With r²SCAN, we obtain for Sr3ZnSb2O9 (space group P-3m1) a CBM effective mass of 0.25 m₀.
With HSE, we obtain for Tl₄Ta₂S₁₁ (space group P1̄) a theoretical band-gap energy of 2.1 eV.